DFT results

* TlNi8B15O32 (space group P1, triclinic): r²SCAN+U ρ 4.98 g/cm^3
* TaXe8I7F56 (space group I4, tetragonal): r²SCAN+rVV10 ρ 4.40 g/cm^3, energy relative to competing phases 14 meV atom⁻¹, cohesion energy 2.47 eV atom⁻¹
* silver magnesium tin sulfide Ag2MgSnS4 (space group I-42m, tetragonal): r²SCAN+rVV10 ρ 4.29 g/cm^3, energy relative to competing phases 41 meV atom⁻¹, cohesion energy 3.63 eV atom⁻¹
* cobalt tantalum selenide Co2Ta4Se13 (space group C2/m, monoclinic): r²SCAN+rVV10 ρ 7.46 g/cm^3, energy relative to competing phases 50 meV atom⁻¹, cohesion energy 4.81 eV atom⁻¹, density of states at the Fermi level 0.08 per eV per atom
* silver gold sulfide AgAuS2 (space group C2/m, monoclinic): r²SCAN ρ 7.26 g/cm^3, energy relative to competing phases -3 meV atom⁻¹, cohesion energy 3.17 eV atom⁻¹
* Mg2SeS (space group I-42d): r²SCAN+rVV10 ρ 2.74 g/cm^3, energy relative to competing phases 44 meV atom⁻¹, cohesion energy 3.89 eV atom⁻¹
* zirconium boride ZrB (space group R-3m, rhombohedral): GGA-PBEsol ρ 6.24 g/cm^3, energy relative to competing phases 37 meV atom⁻¹, density of states at the Fermi level 0.33 per eV per atom; vs expt.: ZrB (Fm-3m): density 6.48 g/cm³ (X-ray density)
* beta-BiFeO3 (space group Pnma, orthorhombic): r²SCAN+U+rVV10 ρ 8.72 g/cm^3, energy relative to competing phases 13 meV atom⁻¹; vs expt.: BiFeO3 (R3c): density 8.4 g/cm³
* ThB2O5 (space group C2/c, monoclinic): r²SCAN ρ 5.45 g/cm^3, energy relative to competing phases 8 meV atom⁻¹, cohesion energy 7.24 eV atom⁻¹; vs expt.: ThB2O5 (monoclinic, C2/m): density 5.502 g/cm³ (calculated from lattice constants, X-ray)
* Ti3Co20B6 (space group Fm-3m): r²SCAN ρ 8.05 g/cm^3, energy relative to competing phases 77 meV atom⁻¹, cohesion energy 5.29 eV atom⁻¹, density of states at the Fermi level 0.58 per eV per atom
* Ba2MnGe2OS6 (space group P-42_1m, tetragonal): r²SCAN ρ 3.68 g/cm^3, cohesion energy 4.46 eV atom⁻¹
* manganese tin chloride Mn5SnCl12 (space group C2/m, monoclinic): r²SCAN+U+rVV10 ρ 3.16 g/cm^3, energy relative to competing phases 27 meV atom⁻¹
* intermetallic CeNi (space group Cmcm, orthorhombic): r²SCAN ρ 8.05 g/cm^3, energy relative to competing phases 123 meV atom⁻¹, cohesion energy 4.58 eV atom⁻¹, density of states at the Fermi level 1.93 per eV per atom
* Cu23Ag17 (space group P1): revTPSS ρ 10.02 g/cm^3, density of states at the Fermi level 0.29 per eV per atom
* potassium titanium niobium oxide KTi3NbO9 (space group Pmn2_1, orthorhombic): r²SCAN ρ 3.86 g/cm^3, energy relative to competing phases 5 meV atom⁻¹, cohesion energy 6.48 eV atom⁻¹
* BeGa2GeN4 (space group I-42m, tetragonal): r²SCAN ρ 5.59 g/cm^3, energy relative to competing phases 33 meV atom⁻¹, cohesion energy 4.74 eV atom⁻¹